DFT results

Task: estimate the DFT (r2SCAN) result for HfS (hafnium monosulfide) in P63/mmc.
Answer: bare conduction-electron plasma energy E_p 3.92 eV, energy of the lowest plasmon mode 21.33 eV, solar absorptance α_s (opaque) 45 %, light transmittance τ_v of a 10 nm layer 27 %, hyperbolic bandwidth 0.00 eV and average interband ε₂ between 800 and 2500 nm 31

Task: estimate the r²SCAN+U result for barium strontium nickel oxide (BaSrNiO4) in I4mm.
Answer: bare conduction-electron plasma energy E_p 2.06 eV, smallest principal Drude plasma energy ħω_p 1.24 eV, solar absorptance α_s (opaque) 71 %, light transmittance τ_v of a 10 nm layer 67 %, hyperbolic bandwidth 0.06 eV and average interband ε₂ between 800 and 2500 nm 5.4